Calculated properties

At the r2SCAN level, Co2Fe10P5 (C2/m) shows a magnetization M of 0.0 μB per atom.